tetragonal Ti6In2N (P4/mmm, No. 123) by MACE-MPA-0 (machine-learned potential) (remark: without LO-TO splitting) -> ω_max(Γ) 340 cm^-1
tetragonal Ba10CaLa (I4/mmm, No. 139), +2% biaxial strain in the (100) plane, other dimensions held by DFT (PBEsol) (remark: without LO-TO splitting) -> ω_max(Γ) 113 cm^-1
trigonal SrMgAg2In2 (P-3m1, No. 164), +4.5% shear strain between [1-100] and [0001] by r2SCAN meta-GGA (remark: without LO-TO splitting) -> ω_max(Γ) 195 cm^-1
TiPt8 (I4/mmm) by SevenNet-0 (machine-learned potential) (remark: without LO-TO splitting) -> ω_max(Γ) 154 cm^-1
tetragonal Ta2W2Mo (I4mm, No. 107), +1% uniaxial strain along [100] by r2SCAN meta-GGA (remark: without LO-TO splitting) -> ω_max(Γ) 248 cm^-1
tetragonal MoRh3Ga2 (P4/mmm, No. 123) by DFT (PBEsol) (remark: without LO-TO splitting) -> ω_max(Γ) 242 cm^-1
rhombohedral SrPdBr6 (R-3, No. 148) by DFT (PBEsol) (remark: without LO-TO splitting) -> ω_max(Γ) 248 cm^-1
cubic CuPd2In (Fm-3m, No. 225) by r2SCAN meta-GGA (remark: without LO-TO splitting) -> ω_max(Γ) 186 cm^-1
trigonal ordered In0.5Al0.5P0.5As0.5 (P3m1, No. 156) by DFT (PBEsol) (remark: without LO-TO splitting) -> ω_max(Γ) 423 cm^-1
trigonal ordered CdS0.25Se0.5Te0.25 (P3m1, No. 156) by Stillinger-Weber (force field) (remark: without LO-TO splitting) -> ω_max(Γ) 351 cm^-1
tetragonal Rb2MgSiTe4 (I-42m, No. 121) by MACE-MPA-0 (machine-learned potential) (remark: without LO-TO splitting) -> ω_max(Γ) 339 cm^-1
ZrCoAs (F-43m) by HSE06 hybrid DFT (remark: without LO-TO splitting) -> ω_max(Γ) 258 cm^-1